## the gas-phase ligand exchange TiI4 + Si2H6 → TiHI3 + SiH3SiH2I
ωB97M-V//ωB97X-D3(BJ) results
remark: not checked against measurements
enthalpy barrier at 298 K with respect to the free reactants on the singlet potential energy surface: 104.2 kJ/mol

## gas-phase reaction Ti(MeCp)Et3 → Ti(MeCp)HEt2 + C2H4
ωB97M-V//PBE0-D3(BJ) results
remark: not checked against measurements
one-step enthalpic barrier at 298 K: 127.7 kJ/mol
G_TS − G_reactants at 298 K and 1 bar, single step: 132 kJ/mol
G_TS − G_reactants at 500 K and 1 bar, single step: 135 kJ/mol
G_TS − G_reactants at 700 K and 1 bar, single step: 137 kJ/mol

## the gas-phase reaction MoOCl4 + SiF(OSiH3)3 → MoOCl3F + SiCl(OSiH3)3, second reactant: a molecular model of a fluoride; surface modeled: silica
ωB97M-V//ωB97X-D3(BJ) results
remark: not checked against measurements
enthalpy barrier at 298 K with respect to the free reactants on the singlet potential energy surface: 76.0 kJ/mol

## the gas-phase reaction Rh(EtCp)(chd) + H2 → RhH(chd) + EtCpH, chd: 1,3-cyclohexadiene
r²SCAN-D4//PBE0-D3(BJ) results
remark: not checked against measurements; the saddle lies below the separated products; oxidative addition wasn't searched
one-step barrier height in enthalpy at 298 K with respect to the free reactants: 164.1 kJ/mol

## gas-phase reaction Ge(iPr)Cl3 → GeHCl3 + propene
ωB97M-V//PBE0-D3(BJ) results
remark: not checked against measurements
one-step enthalpic barrier at 298 K: 360.5 kJ/mol
G_TS − G_reactants at 298 K and 1 bar, single step: 362 kJ/mol
G_TS − G_reactants at 500 K and 1 bar, single step: 362 kJ/mol
G_TS − G_reactants at 700 K and 1 bar, single step: 362 kJ/mol

## gas-phase reaction Ti(OEt)4 → Ti(OH)(OEt)3 + C2H4
PBE0-D3(BJ) results
remark: not checked against measurements
one-step enthalpic barrier at 298 K: 260.6 kJ/mol
ΔS‡ (298 K, 1 bar), one step: -4 J/(mol K)

## the gas-phase reaction HfCpCl3 + HOSiH2OSiH2OH → Hf(OSiH2OSiH2OH)CpCl2 + HCl, path: proton relay through the neighboring OH; second reactant: a molecular model of a pair of neighbouring silanols; surface modeled: silica
r²SCAN-D4//ωB97X-D3(BJ) results
remark: not checked against measurements; the direct proton transfer may be lower
enthalpy barrier at 298 K with respect to the free reactants on the singlet potential energy surface: -12.1 kJ/mol

## the gas-phase abstraction WCl5 + CH3 → WCl4 + CH3Cl
CCSD(T)//ωB97X-D3(BJ) results
remark: the same calculation in ωB97M-V missed its lab check on activation energies; strong spin-orbit coupling is left out; its basis overbinds saddles with such heavy atoms, so the barrier is probably too low
ΔH‡(298 K) relative to separated reactants on the triplet surface: 15.3 kJ/mol